Calculated properties

Be2Zn3O5 (Pmmm, no. 47) was studied in r2SCAN, where its net magnetic moment μ equals 0.00 Bohr magnetons per atom.
MnSe (P63mc) was studied in r2SCAN, where its net magnetic moment μ equals 0.00 Bohr magnetons per atom.
Within r2SCAN, SrSc2O4 (Cmcm) is found to have a net magnetic moment μ of 0.00 Bohr magnetons per atom.
TaTi2GaO8 (P2/m, no. 10) was studied in r2SCANh, where its net magnetic moment μ equals 0.00 Bohr magnetons per atom.
Within r2SCAN+rVV10, Al2ZrS5 (Cmcm) is found to have a net magnetic moment μ of 0.00 Bohr magnetons per atom.
Sn5AuGe (Cm, no. 8) was studied in r2SCAN, where its net magnetic moment μ equals 0.00 Bohr magnetons per atom.
ε-TaN (P-62m, no. 189) was studied in r2SCAN, where its net magnetic moment μ equals 0.00 Bohr magnetons per atom.
Bi5MnLa3 (P6_3/mcm, no. 193) was studied in r2SCAN, where its net magnetic moment μ equals 0.42 Bohr magnetons per atom.
Within r2SCAN, PtSiO4 (Pnc2) is found to have a net magnetic moment μ of 0.00 Bohr magnetons per atom.
Zr4Y4O5N4I6 (I-4m2, no. 119) was studied in r2SCAN+rVV10, where its net magnetic moment μ equals 0.00 Bohr magnetons per atom.
Ga6B (Pm-3m, no. 221) was studied in r2SCAN, where its net magnetic moment μ equals 0.00 Bohr magnetons per atom.
PdNiCa2NH (Pmmm, no. 47) was studied in r2SCAN (remark: the magnetic order is undecided), where its net magnetic moment μ equals 0.09 Bohr magnetons per atom.